DFT results

HSE06-D3(BJ)//r2SCAN+rVV10 gives the reaction Ga(C2H5)2* → GaC2H5* + H* + C2H4(g) (β-hydride elimination; the group's β H atom goes to a surface Ga atom that is three or more bonds from its site) at two bonded surface atoms (Ga-H and P-Ga(C2H5)2) on otherwise pristine GaP(110) surface (slab area 1.25 nm² per cell) (remark: not checked against measurements) an activation energy E_a of 1.41 eV, an E_a,rev (from adsorbed products) of 0.54 eV and an overall barrier E_b (biggest climb from any state to a downstream state, up to and including desorption) of 1.53 eV.
HISS gives gallium on the silicon site near the interface of a-SiO2 on a-InGaZnO4 (5.7 Å deep in the a-SiO2 layer measured from interface 1, bonded to 4 O) (remark: one site in one model; involves a charge at which the stack's own anions bond to each other; the same calculation in HSE06 missed its lab check) a Hubbard U of the defect level, U_eff, with q = 0 as the middle charge state of 0.59 eV.